Calculated properties

We ran RPBE on NiAl3 [Pnma] (cementite-type structure, axes c < a < b, in shear on (010) along [100], other stresses relaxed) (remark: the same calculation in r2SCAN missed its lab check) and found that its ideal shear strength (first maximum of the true stress) is 9.23 GPa.